{"formula": "monoclinic K₃RhCl₆", "sg": "P2₁/c", "xc": "r2SCAN+rVV10", "stiffness matrix element C11 [GPa]": 42.4, "stiffness matrix element C12 [GPa]": 19.8, "stiffness matrix element C13 [GPa]": 15.2, "stiffness matrix element C22 [GPa]": 34.9, "stiffness matrix element C23 [GPa]": 15.8, "stiffness matrix element C33 [GPa]": 38.9}
{"formula": "tavorite-type Fe(SO₄)F", "sg": "P-1", "xc": "r2SCAN+U", "stiffness matrix element C44 [GPa]": 46.4, "stiffness matrix element C55 [GPa]": 52.0, "stiffness matrix element C66 [GPa]": 17.2, "stiffness matrix element C14 [GPa]": 2.9, "stiffness matrix element C15 [GPa]": -16.6, "stiffness matrix element C16 [GPa]": -20.6}
{"formula": "WP4O12", "sg": "C2/m", "xc": "r2SCAN+U", "stiffness matrix element C46 [GPa]": -6.7}
{"formula": "rhombohedral MgMn₂F₆", "sg": "R-3", "xc": "r2SCAN+U", "stiffness matrix element C11 [GPa]": 39.9, "stiffness matrix element C12 [GPa]": 20.6, "stiffness matrix element C13 [GPa]": -3.4, "stiffness matrix element C33 [GPa]": 59.8, "stiffness matrix element C44 [GPa]": 18.3, "stiffness matrix element C14 [GPa]": 5.0}